Computed values

Ba3SrI4Br4 in Pm / rev-vdW-DF2 (remark: doubtful: it includes the strain energy of another functional's geometry) / BaIBr–SrIBr mixing energy (Pnma endmembers as reference) 3.250 meV per atom